compound, symmetry, system, theory, remark, result
rhombohedral BiNaO6Sc2, R3, -, WC, -, computed electronic band gap 1.90 eV
hexagonal strontium nickelate, P63mc, -, PET-MAD-S 1.6 (machine-learned potential), -, wavenumber of the lowest-lying optical phonon at the Brillouin zone centre (negative if imaginary) 62.34 cm^-1
RuPtO4, Cmmm, at 2 GPa, optPBE-vdW, -, density of states within about 0.2 eV of the Fermi energy 0.681 states/eV per atom
trigonal GaIn2N3, P3m1, -, DFT (PBEsol), doubtful: two programs disagree under PBEsol, ΔHf -0.12 eV/atom
tetragonal TiVZn4, P4/mmm, -, PBEsol+DMFT, -, largest persistent d-electron local moment in the paramagnet 0.478 μ_B; maximum instantaneous local moment of a d shell 2.031 μ_B; effective mass enhancement 1.456
tetragonal AsBaHHg, P4/nmm, -1.5% biaxial strain in the (001) plane, DFT (PBEsol), without LO-TO splitting, highest optical phonon frequency at Γ 775 cm^-1
orthorhombic P2Sc3Se, Immm, -, DFT (PBEsol), -, density of states within about 0.2 eV of the Fermi energy 0.287 states/eV per atom
tetragonal CaN2Sn, I-42d, -, PET-OMat-S (machine-learned potential), doubtful: it relaxed to a cell whose proportions differ from the given one's by over 8%, bulk modulus K 83 GPa
tetragonal As4CdGa2Si, I-42m, -, DFT-LDA, -, second-order elastic constant C13 53.98 GPa; second-order elastic constant C33 104.7 GPa; second-order elastic constant C44 52.68 GPa; Hill-averaged Poisson ratio 0.263; polycrystalline longitudinal sound velocity 4.874 km s⁻¹; vt (polycrystal) 2.763 km s⁻¹
monoclinic ordered Sn0.5Ge0.5S0.25Se0.75, Pm, "+3% biaxial strain in the (001) plane, other dimensions held", r²SCAN+rVV10, -, strain-induced change in total energy 11.58 meV atom⁻¹; mean in-plane stress σ∥ (positive = tensile) 2.302 GPa
orthorhombic CN5Ta6, Amm2, -, r2SCAN meta-GGA, -, ΔHf -1.22 eV/atom
SrCa2Ag, P4mm, -, TM, -, density of states within about 0.2 eV of the Fermi energy 1.017 states/eV per atom; mean Fermi speed 3.463 10⁵ m/s